Si(001)-(2×1) surface terminated with hydrogen except at the reaction site, band of the rock of GeH3 bonded to Ge (2 modes per cell) at the reacting site before the step GeH3* → GeH* + H2(g) (at the two atoms of one dimer (Ge-GeH3 and Ge-H)), A_cell = 2.4 nm² by r2SCAN+rVV10 -> harmonic wavenumber (intensity-weighted mean) 455 cm-1, harmonic wavenumber with D in place of H 334 cm-1
amorphous SiO2 with 4.1 OH per nm², band of the symmetric C-H stretch of CH3 bonded to O (2 modes per cell) at the reacting site after the step O-H* + Si(nPr)(OMe)3 → O-Si(nPr)(OMe)2* + MeOH, 1.5 nm² cell by rev-vdW-DF2 (remark: such values missed their lab check in r2SCAN+rVV10; one small patch, and a learned potential made the glass; the product may have lower forms) -> harmonic wavenumber (intensity-weighted mean) 2931 cm-1